Simulation summary

formula & symmetry & method & relative energy (rutile phase = 0) [meV atom⁻¹] \\
\hline
GeO$_2$ & I4$_1$/amd & MACE-MPA-0 (machine-learned potential) & 51.34 \\